DFT results

Q: What does HISS give for MgCd5Zn4Sn2 (I4/mmm, tetragonal) (remark: doubtful: the cell and its end members may not have kept one structure)?
A: The Mg3Zn2Sn–Cd3Zn2Sn mixing energy (P4/mmm endmembers as reference) is -2.638 meV per atom.